Calculated properties

HSE06 on r2SCAN geometries run on amorphous In-Ga-Zn oxide (In:Ga:Zn = 2:1:1), H atom (of a hydroxyl; nearest O at 1.022 and 1.53 Å; its O has Zn at 2.04 Å (which has 4 O), In at 2.14 Å (6 O), Ga at 2.18 Å (5 O)) at interstitial H (charge +1; as a hydroxyl; nearest metals Zn at 2.4 Å, Ga at 2.5 Å, In at 2.6 Å, In at 2.7 Å and In at 2.7 Å) (remark: such values missed their lab check, which had only other elements; a learned potential made the glass) finished: electric quadrupole coupling constant C_Q of the ²H nucleus = 0.142 MHz, asymmetry ηQ of the quadrupole coupling tensor = 0.06
ωB97M-V/SMD//B3LYP-D4 with 12 explicit outer waters run on reaction of [Ge(OH)₅]⁻ with C₂H₂O₄ in water to give [Ge(C₂O₄)(OH)₃(H₂O)]⁻ and H₂O, ligand, in any protonation state: oxalate (remark: not checked against measurements, and ωB97M-V/SMD's mean absolute error on binding constants is 1.8 log units) finished: decimal logarithm of the equilibrium constant K at 25 °C = 11.4, ΔG° of reaction at 25 °C = -65.0 kJ mol⁻¹
DD-r2SCAN run on diamond cubic elemental silicon (Fd-3m), (Nᵢ + S_Si) complex, total magnetization (μB): 0 for q = +1, 1 for q = 0 (remark: depends on the cell's size; such values missed their lab check) finished: relaxation energy in charge state +1, from the equilibrium geometry of charge state 0 = 0.03 eV, Huang–Rhys factor in charge state +1, starting from the geometry of charge state 0 = 1.2, effective vibrational quantum ħΩ at charge +1 along the generalized coordinate Q between charge states +1 and 0 = 28 meV, relaxation energy in charge state 0, from the equilibrium geometry of charge state +1 = 0.03 eV, Huang–Rhys factor in charge state 0, starting from the geometry of charge state +1 = 1.1, effective vibrational quantum ħΩ at charge 0 along the generalized coordinate Q between charge states +1 and 0 = 26 meV
r2SCAN+rVV10 run on clean Ru(0001), band of the rock of CH3 bonded to O (mixed with the up-and-down vibration of H bonded to three Ru; 2 modes per cell) at the reacting site before the step OMe* + H* → MeOH (earlier: MeOH dissociates at a bond to H), cell area 1.0 nm² (remark: not checked against measurements) finished: surface-normal component of the infrared intensity per cell = 0.0 km/mol
RPBE//r2SCAN+rVV10 run on a-HfO₂ surface prepared with 6.7 OH per nm² and then dosed to an uptake of 1.7 HCl per nm², removal of one surface atom as H2O(g), 1.20 nm² surface cell (remark: not checked against measurements; an upper bound; one patch of a glass that a learned potential made) finished: lowest-energy removal cost among the sites examined, any ligands taken off the surface = 0.41 eV
DFT-r2SCAN run on AlAu₂Hf (Fm-3m), structure optimized with r2SCAN (remark: the lattice has imaginary phonons at 295 K in one or more functionals) finished: ρλ at constant λ = 13.6 ×10⁻¹⁶ Ω m²
PBEsol (partly with r2SCAN force constants) + T-matrix and Boltzmann transport run on magnesium monoxide (MgO) (Fm-3m), C_O, N_defect = 1e20 cm^-3, charge state -2, free-carrier scattering omitted (remark: the same calculation in r2SCAN missed its lab check on dopants that give free carriers) finished: mean rate of pure mass-difference scattering of phonons by defects at 2 THz = 0.0024 ns⁻¹, mean rate of pure mass-difference scattering of phonons by defects at 3 THz = 0.011 ns⁻¹, mean rate of pure mass-difference scattering of phonons by defects at 4 THz = 0.034 ns⁻¹, mean rate of pure mass-difference scattering of phonons by defects at 6 THz = 0.14 ns⁻¹, mean rate of pure mass-difference scattering of phonons by defects at 8 THz = 0.20 ns⁻¹, mean rate of pure mass-difference scattering of phonons by defects at 12 THz = 9.5 ns⁻¹
rev-vdW-DF2 on r2SCAN+rVV10 geometries run on one Ti atom on free-standing pristine monolayer 1H-MoS2, at 6% biaxial tension (remark: not checked against measurements; may not be converged; a trap on the path costs more to leave; the highest hop lies on one face, not in the crossing) finished: penetration barrier through the sheet from the landing site = 0.52 eV
TASK run on an O vacancy near the interface of nitrided SiO2 on the polar faces of 4H-SiC, 3.9 Å into the amorphous SiO2 from interface 1, the Si face, (0001), of 4H-SiC against nitrided SiO2, at a site bonded to 2 Si (remark: one site in one model; one charge is only metastable; not converged with the cell's size; the same calculation in HSE06 missed its lab check) finished: ε(+2/0) − E_VBM, 4H-SiC = -0.13 eV
DFT-PBEsol run on anatase TiO2 with 1 Al for Ti and 1 V for Ti in 8 formula units, lowest arrangement found, stress-free, space group P2, the ideal anatase cell's axes a ≤ b (remark: not checked against measurements; functionals disagree on whether it's polar; includes local shifts around the defects) finished: average polar shift of Ti in the a direction = 0.002 Å, mean Ti polar displacement along the b axis = 0.002 Å, mean polar displacement Δ_Ti along c = 0.000 Å
HSE06-D3(BJ) on r2SCAN+rVV10 geometries run on one H2 molecule on free-standing monolayer h-BN with a four-atom hole (one N and its three neighbours) whose 6 rim atoms each carry one H, at the penetration transition state finished: calculated zone-center energy gap in a periodic sheet of 74 atoms = 5.62 eV
HSE06 on r2SCAN geometries run on a-InZnO (In:Zn = 1:3), O atom (bonded to 4 Zn; 3.09 Å from the defect) at an O vacancy (charge +2; the missing O was bonded to 1 In and 3 Zn; nearest metals Zn at 1.9 Å, In at 2.6 Å, Zn at 2.7 Å, Zn at 2.7 Å and Zn at 3.1 Å) (remark: such values missed their lab check; a learned potential made the glass) finished: ¹⁷O quadrupolar coupling constant C_Q = 1.55 MHz
r2SCAN+rVV10//rev-vdW-DF2 run on BH2Cl adsorbed on Ir(111) (remark: the same calculation in rev-vdW-DF2 missed its lab check on binding energies) finished: adsorption Gibbs free energy ΔG_ads(T, p) at T = 200 °C and p = 10 Pa, harmonic approximation = -1.20 eV, adsorption Gibbs free energy ΔG_ads(T, p) at T = 300 °C and p = 10 Pa, harmonic approximation = -0.94 eV, adsorption Gibbs free energy ΔG_ads(T, p) at T = 400 °C and p = 10 Pa, harmonic approximation = -0.69 eV
DFT (LDA) run on silicon-doped tetragonal-phase HfO₂ (P42/nmc), doping level 3.12% of cation sites, 0 GPa, Hf₃₁SiO₆₄ quasirandom supercell, single configuration (remark: the same calculation in r2SCAN+rVV10 missed its lab check; the cell is held, and may deform if free; functionals disagree widely) finished: average clamped static dielectric constant = 44.1, lowest principal static dielectric constant at constant strain = 20.5, median principal value of the static relative permittivity tensor, constant strain = 55.4, greatest principal value of the static relative permittivity tensor at zero strain change = 56.4
RPBE at r2SCAN's lattice run on bixbyite In2O3 (Ia-3), N on O's site next to a vacancy of In, charge +2, C1 symmetry (remark: the defect has a further local mode, which wasn't calculated) finished: average N–O bond length over 2 bonds to the defect N = 1.271 Å
DFT-PBEsol run on polar orthorhombic ZrO₂ with Si substituting for 6.25% of the cations, film orientation (111), 0% biaxial strain, Zr₃₀Si₂O₆₄ simulation cell, one quasi-random structure (remark: not checked against measurements) finished: average clamped static dielectric constant = 27.5, out-of-plane static dielectric constant at fixed strain = 28.2, orientationally averaged ε∞ = 5.37, ε11^S (static, a = long axis) = 20.7, ε22^S (static) = 30.3, clamped static relative permittivity along the polar axis c = 31.7
r2SCAN+rVV10 run on KNbO₃(001) thin-film capacitor (polar tetragonal P4mm phase) with TiC(001) electrodes at zero bias (short circuit), 16 cation planes thick, ending in NbO2 below and KO above, rock-salt TiC strained to fit the film, abrupt single-domain model, polarized away from the top interface (remark: the same calculation in HSE06 missed its lab check; the electrode is strained by up to 8.1%; sensitive to the k-mesh; carriers spilled into the film in r2SCAN+rVV10, so barriers and fields reflect a pinned band edge, not the interface) finished: electron injection barrier at the electrode from which the polarization points away = 0.19 eV, electron Schottky barrier height with polarization pointing toward the interface = -0.48 eV, hole Schottky barrier height with polarization pointing away from the interface = 1.78 eV, Schottky barrier for holes ΦBp (P toward the contact) = 2.45 eV
DFT-r2SCAN run on diamond-cubic Ge (Fd-3m), Al on Ge's site next to P on Ge's site, at the measured lattice, charge 0 finished: ⟨q_Bader⟩ over 3 Ge atoms at 3.0 Å from the defect centre = 0.16 e, ⟨q_Bader⟩ over 3 Ge atoms at 3.1 Å from the defect centre = -0.48 e, ⟨q_Bader⟩ over 5 Ge atoms at 4.1 Å from the defect centre = 0.00 e, ⟨q_Bader⟩ over 3 Ge atoms at 5.0 Å from the defect centre = 0.00 e
HSE06 on r2SCAN geometries run on amorphous phase of In-Ga-Zn-O with 2:1:2 cation stoichiometry, O atom (bonded to 2 In and 1 Ga; 3.29 Å from the defect) at an O vacancy holding one H (charge -1; as H on metal; the missing O was bonded to 2 In, 1 Ga and 1 Zn; nearest metals Zn at 1.9 Å, In at 2.0 Å, In at 2.5 Å, Ga at 2.6 Å and Zn at 3.2 Å) (remark: such values missed their lab check; a learned potential made the glass; metals trap two of the electrons, and in HSE06 such forms are almost never as stable as charge +1) finished: ¹⁷O quadrupolar coupling constant C_Q = 4.54 MHz
DFT-HSE06 run on sinoite (disilicon dinitride oxide), Sb_Si, charge 0, spin 1/2, about C1 symmetry, nucleus: N with 2 Si at 1.71 to 1.72 Å and 1 Sb at 2.02 Å, 2.02 Å from the atom with the most spin finished: a_iso(¹⁴N) = 7.31 MHz, ¹⁴N anisotropic hyperfine constant b (A∥ = a + 2b) = 1.04 MHz, ¹⁴N nuclear quadrupole coupling constant = -2.85 MHz, asymmetry of the EFG tensor = 0.52, net spin within the atom's Voronoi cell = 0.017 electrons, Ns↑ − Ns↓ in the atom's PAW sphere = 0.002 electrons
rev-vdW-DF2 run on SiCl₂CH₃ on Co/Si-terminated CoSi(100) finished: Bader charge on the adsorbate (net) = -0.16 e, work function change upon adsorption at one adsorbate per 1.17 nm² = 0.07 eV, upper end of the adsorbate's harmonic vibrational spectrum = 3033 cm-1
r2SCAN-D4//ωB97X-D3(BJ) run on dissociative electron attachment to gas-phase CH₂FI yielding I⁻ and CH₂F (remark: not checked against measurements) finished: 0 K thermochemical threshold energy = -0.85 eV
r2SCAN+rVV10 run on wurtzite-type CoO(0001) surface with a bridging OH coverage of 5.7 nm⁻² (model of the native oxide of Co), reaction MoCl5 → MoCl4* + Cl* at a full inhibitor layer of acetylacetone (enol) (bound by Hacac + OH* → C5H7O2* + H2O; 2.8 per nm²), less one molecule per cell,, 1.40 nm² supercell finished: Bader charge on the reacting Co atom in the transition state = 1.30 e, Bader charge on the reacting O atom in the transition state = -0.81 e, Bader charge on the reacting Mo atom in the transition state = 2.21 e, Bader charge on the reacting Cl atom in the transition state = -0.67 e
RPBE//r2SCAN+rVV10 run on low-cristobalite SiO₂(101) with 4.9 single silanol groups per square nanometre, reaction O-Hf(NEtMe)3* + H2O2 → O-Hf(NEtMe)2(OOH)* + HNEtMe (co-reactant's ligand exchange; following O-H* + Hf(NEtMe)4 → O-Hf(NEtMe)3* + HNEtMe; the grafted Hf is bonded to one O and one OH of the surface), 1.63 nm² surface cell (remark: not checked against measurements) finished: E_ads before reaction (negative = bound) = -0.33 eV, energy change on going from the separated reactants to the separated products = -1.23 eV, reaction energy for the lowest-energy site found, between separated reactants and separated products = -1.40 eV, E(adsorbed products) − E(separated reactants), before desorption = -0.62 eV, desorption energy of the gas-phase product = -0.61 eV